First-principles data

When the aqueous oxidation of the Ge-Ge bond of GeH-Ge at a corner of a ten-atom cage cut from germanium and capped with H, as on a (111) face (a cluster model of germanium) by H2O2 (3 extra explicit waters, c(etchant) = 1 mol/L, oxidation in one step) is calculated with r²SCAN-D4/SMD//B3LYP-D4 (remark: this method missed its lab check), the Gibbs free energy of association of the separated reactants into the reactant complex at 25 °C is 25.4 kJ/mol, the Gibbs energy of the transition state relative to the separated reactants (2 Ge-O bonds form, Ge-Ge breaks, O-O breaks and 4 H transfers, 25 °C) is 107.7 kJ/mol and the Gibbs free energy of the product complex relative to the separated reactants at 25 °C is -309.8 kJ/mol.

We ran HSE06 on r²SCAN geometries on an extra Y atom in organosilicate glass (SiCOH) with one methyl group to three Si (charge +1, mean over cells) (remark: not checked against measurements; the glass is a bond-switching model; a lower path may be missing; a saddle is unconfirmed) and found that its energy barrier to migrate 10 Å from the most stable site is 3.64 eV.

When an O vacancy (charge 0; 4.9 Å into the amorphous SiO2 from the interface; nearest its centre are Si at 1.3 Å, Si at 1.4 Å and O at 2.2 Å) in a stack of monoclinic HfO2(001) on amorphous SiO2 is calculated with PBEsol on HSE06 geometries (remark: atoms' shifts narrowly missed their lab check; one small model of the interface), the Si 2p ΔBE due to the defect (initial state, single atom, r = 1.3 Å from the defect centre) is 0.02 eV, the Si 2p ΔBE due to the defect (initial state, single atom, r = 1.4 Å from the defect centre) is -0.08 eV, the O 1s ΔBE due to the defect (initial state, single atom, r = 2.2 Å from the defect centre) is 0.10 eV, the initial-state O 1s core-electron binding energy shift (ΔCEBE) induced by the defect on one atom lying 2.4 Å from its centre, the lower in value of 2 classes at that radius is -0.01 eV, the initial-state O 1s core-electron binding energy shift (ΔCEBE) induced by the defect on one atom lying 2.4 Å from its centre, the higher in value of 2 classes at that radius is 0.13 eV and the mean initial-state O 1s core-level shift (CLS) in binding energy due to the defect for 2 atoms at 2.6 Å from its centre is -0.01 eV.

We ran DFT-PBEsol on the band of the Si-O stretch of OH bonded to Si (one mode per cell) on Si(111)–OH at 100% coverage of the Si atop sites (cell area 1.2 nm²) (remark: an idealized termination) and found that its harmonic vibrational frequency is 837 cm^-1.